[r2SCAN] H₇O₉P₃Rb₂ (P1̄, no. 2): nearest-neighbour H–O distance = 1.00 angstrom, nearest-neighbour H–P distance = 1.40 angstrom, nearest-neighbour P–O distance = 1.49 angstrom, nearest-neighbour Rb–O distance = 2.87 angstrom
[r2SCAN+U] ZnInTiF6 (C2/c): nearest-neighbour Ti–F distance = 1.98 angstrom, nearest-neighbour Zn–F distance = 2.02 angstrom, nearest-neighbour In–F distance = 2.75 angstrom